DFT results

r2SCAN meta-GGA run on Ti2O3S (C2/m) finished: atomic volume = 14.5 A^3/atom
r2SCAN+rVV10 run on YAcNb2O8 (I-4) finished: atomic volume = 13.7 A^3/atom
r2SCAN+D4 run on Hg3CeSe2F6 (P321) finished: atomic volume = 17.8 A^3/atom
GGA-PBE run on RbAgCd4As2 (R-3m) finished: atomic volume = 28.3 A^3/atom
r2SCAN meta-GGA run on LaCsO2 (R-3m) finished: atomic volume = 21.2 A^3/atom
r2SCAN meta-GGA run on Sc3BC (R-3m) finished: atomic volume = 16.1 A^3/atom
GGA-PBE run on InRb3N2 (R-3m) finished: atomic volume = 29.9 A^3/atom
r2SCAN meta-GGA run on HfCdRbF7 (Cmcm) finished: atomic volume = 16.0 A^3/atom
r2SCAN+rVV10 run on Cs2CaSiTe4 (Fddd) finished: atomic volume = 43.2 A^3/atom
r2SCAN meta-GGA run on Zr6FeSn2 (P-62m) finished: atomic volume = 21.6 A^3/atom
r2SCAN meta-GGA run on CaB2H6 (R-3) finished: atomic volume = 8.2 A^3/atom
r2SCAN+D4 run on YSCl (Pnma) finished: atomic volume = 23.8 A^3/atom
r2SCAN meta-GGA run on PdAgZn2 (Fm-3m) finished: atomic volume = 14.7 A^3/atom
r2SCAN meta-GGA run on Ga6ScThY (P-6m2) finished: atomic volume = 20.7 A^3/atom
GGA-PBEsol run on Tl2AuAs (P63/mmc) finished: atomic volume = 26.7 A^3/atom
r2SCAN+rVV10 run on Pd2KCsSe4 (C2221) finished: atomic volume = 28.8 A^3/atom